A neutral sulfur interstitial (S_i) in TaMo3SSe7 [P3m1] (supercell size: 36 atoms) was studied in r2SCAN+D3(BJ), where its largest displacement of a host atom equals 1.500 Å.
A (10-10) film of Sc3Pt2 (about 12 Å thick, with Ni for the outermost Pt) was studied in DFT (LDA), where its work function φ equals 3.78 eV.